intermetallic TaNiGa in Cmcm, -3% biaxial strain in the (010) plane, other dimensions held by PBEsol → density of states within about 0.2 eV of the Fermi level 0.428 states/eV per atom, energy relative to the unstrained cell 36.08 meV/atom, mean in-plane stress, positive in tension -14.45 GPa
Zr₂Si (zirconium silicide) in I4/mmm by HSE06 → density of states within about 0.2 eV of the Fermi level 0.474 states/eV per atom
SrTaB4 in P6/mmm by SOGGA → density of states within about 0.2 eV of the Fermi level 0.268 states/eV per atom
intermetallic HfPd₈ in I4/mmm, +1% uniaxial strain along [001] by r2SCAN-L → density of states within about 0.2 eV of the Fermi level 0.929 states/eV per atom
intermetallic UNiSn₂ in P4/nmm by HSE06 (remark: not the ground state) → density of states within about 0.2 eV of the Fermi level 0.513 states/eV per atom, spin polarisation near the Fermi level 17.20 %, largest spin moment on one atom 1.975 μB
B3 In1 N1 P3 in Pm by PBEsol → density of states within about 0.2 eV of the Fermi level 0.198 states/eV per atom
intermetallic BaRh₃Pb₂ in P6/mmm by HSE12+SOC → density of states within about 0.2 eV of the Fermi level 0.234 states/eV per atom
intermetallic NbAg₃ in P4/nmm by WC → density of states within about 0.2 eV of the Fermi level 0.457 states/eV per atom